Simulation summary

At the SevenNet-l3i5 (machine-learned potential) level, orthorhombic ordered Cd0.25Zn0.75Se (Amm2) shows a formation energy of -0.63 eV/atom. According to PBE+D3(BJ), Sc2Sb2SeTe5 (Cm) has a formation energy of -0.70 eV/atom. According to PBEsol, orthorhombic Co3Pt3Ni2 (Pmm2) has a formation energy of -0.06 eV/atom. At the PBE level, trigonal LaYAl2O6 (P-3m1) shows a formation energy of -3.11 eV/atom. At the PBE level, rhombohedral Cr6AuGe4 (R-3m) shows a formation energy of 0.14 eV/atom. At the PBE level, rhombohedral CdNiSeTe (R3m) (remark: doubtful: it includes the strain energy of another functional's geometry) shows a formation energy of -0.02 eV/atom. According to LDA, trigonal Ge3P4 (P31c) has a formation energy of 0.15 eV/atom. At the PBE level, YGa5N6 (P2/m) (remark: doubtful: it includes the strain energy of another functional's geometry) shows a formation energy of -0.20 eV/atom. According to PBE, hexagonal Pd3Ni3GeSi2 (P-6) (remark: doubtful: it includes the strain energy of another functional's geometry) has a formation energy of -0.56 eV/atom. At the PET-MAD-S 1.6 (machine-learned potential) level, monoclinic Zn6SeTe5 (Cm) shows a formation energy of -0.63 eV/atom. At the SevenNet-l3i5+D3(BJ) (machine-learned potential) level, trigonal ZnB2I8 (P-3m1) shows a formation energy of -0.31 eV/atom. At the LDA level, monoclinic ordered In0.5Al1.5NP (Pm) (remark: doubtful: it includes the strain energy of another functional's geometry) shows a formation energy of -0.70 eV/atom. According to SCAN, c-hafnium oxide (remark: doubtful: it includes the strain energy of another functional's geometry) has a formation energy of -3.83 eV/atom. In experiments on HfO2 (monoclinic, P21/c), the formation enthalpy is -1144.7 kJ/mol (298 K). At the optB86b-vdW level, rhombohedral Th3Au4 (R-3) (remark: doubtful: it includes the strain energy of another functional's geometry) shows a formation energy of -0.70 eV/atom. According to PBE, NbP (P63/mmc) has a formation energy of -0.60 eV/atom. According to LDA, spinel zinc indate (remark: doubtful: it includes the strain energy of another functional's geometry) has a formation energy of -1.73 eV/atom.